First-principles data

- CsPb2AlCl8 (P-1, #2): r2SCAN+rVV10 electrons per atom (filled shells, Cs 5p) 6.0, band centre from the valence band top (filled shells, Cs 5p) -6.20 eV, electrons per atom (filled shells, Pb 6s) 2.0, band centre from the valence band top (filled shells, Pb 6s) -5.85 eV, electrons per atom (filled shells, Pb 6p) 1.2, electrons per atom (filled shells, Al 3p) 1.6
- Au8Sn (Immm, #71): DFT-r2SCAN electrons per atom (filled shells, Au 5d) 9.8, band centre from the Fermi level (filled shells, Au 5d) -4.46 eV, electrons per atom (filled shells, Sn 5s) 1.7, band centre from the Fermi level (filled shells, Sn 5s) -7.52 eV, electrons per atom (filled shells, Sn 5p) 2.9, band centre from the Fermi level (filled shells, Sn 5p) -4.38 eV